Ga10 La3 Pt1 (Pmmm); r2SCAN meta-GGA; n(Ga 4s) per atom summed over filled states: 1.0; barycentre of the filled part of the Ga 4s band referenced to the Fermi energy: -6.87 eV; n(Ga 4p) per atom summed over filled states: 2.1; barycentre of the filled part of the Ga 4p band referenced to the Fermi energy: -3.13 eV
Co1 Ir1 Sb2 (P3̄m1); r2SCAN meta-GGA; n(Sb 5p) per atom summed over filled states: 3.3; barycentre of the filled part of the Sb 5p band referenced to the Fermi energy: -4.27 eV
Fe1 Ir1 K1 O6 (C2); HSE06 hybrid DFT; calculated band gap: 1.74 eV
Ga1 Ir2 (P2/m); r2SCAN meta-GGA; ΔE_f: -0.26 eV/atom
Mg5 Y1 (P6̄2m); r2SCAN meta-GGA; mean atoms-in-molecules (AIM) charge on Y: 0.96 e; mean atoms-in-molecules (AIM) charge on Mg: -0.11 e
Cu12 Hf1 (I4/mmm); r2SCAN meta-GGA; electric field gradient (EFG) V_zz at hafnium nuclei: 0.13 ×10²¹ V/m²; Hf-site field-gradient asymmetry parameter: 0.00; magnitude of e²qQ/h at the Hf site: 10.5 MHz; highest-frequency Hf NQR line: 2.25 MHz
filled skutterudite LaRu4As12 (Im-3); r2SCAN meta-GGA; elastic shear modulus: 82.1 GPa; elastic modulus (E): 205 GPa; Poisson's ratio: 0.25; volumetric mass density: 7.68 g/cm^3; bulk modulus B: 137 GPa; universal anisotropy index (5G_V/G_R + K_V/K_R − 6): 0.03
ThGeO4 (I41/amd); HSE06 hybrid DFT; calculated band gap: 5.82 eV